Computed values

monoclinic Zn7HfTaO4N5(010) (space group Cc, No. 9) was studied in DFT (r2SCAN) (remark: on (010), C next to Hf, H to Hf and O), where its r2SCAN activation energy for CH4 dissociation from the gas phase equals 0.06 eV, its activation barrier Ea for CH4(ads) dissociation calculated with the r2SCAN functional equals 0.61 eV and its transition-state energy ETS for dissociative adsorption of CH4 (r²SCAN) equals 0.06 eV. Within DFT (r2SCAN), tetragonal RuIn15Sb16(114) (space group I-4m2, No. 119) (remark: on the RuIn7Sb8 side of (114), next to Ru) is found to have a r2SCAN activation energy for CH4 dissociation from the gas phase of 0.59 eV, an activation barrier Ea for CH4(ads) dissociation calculated with the r2SCAN functional of 0.77 eV, a transition-state energy ETS for dissociative adsorption of CH4 (r²SCAN) of 0.59 eV and a final-state energy for CH4 dissociation onto adjacent sites (r2SCAN) of 0.14 eV. rhombohedral Mg2IrCu3(0001) (space group R-3m, No. 166) was studied in DFT (r2SCAN) (remark: on the Mg side of (0001), next to Ir), where its r2SCAN activation energy for CH4 dissociation from the gas phase equals 0.36 eV, its activation barrier Ea for CH4(ads) dissociation calculated with the r2SCAN functional equals 0.46 eV and its transition-state energy ETS for dissociative adsorption of CH4 (r²SCAN) equals 0.36 eV. Within DFT (r2SCAN), cubic Li4Ir7As6(211) (space group Im-3m, No. 229) (remark: on (211), next to Ir) is found to have a r2SCAN activation energy for CH4 dissociation from the gas phase of 0.41 eV, an activation barrier Ea for CH4(ads) dissociation calculated with the r2SCAN functional of 0.59 eV and a transition-state energy ETS for dissociative adsorption of CH4 (r²SCAN) of 0.41 eV.